Computed values

Calculations on Si: silicon with 1 B added and 4 Si removed, in charge state −2, structure 3990b1 with PBEsol yield an energy relative to the initial configuration of -0.70 eV.